First-principles data

crystal & symmetry & case & functional & work function Φ [eV] \\
\hline
HfRuSb & F-43m & (100) surface & r2SCAN & 3.70 \\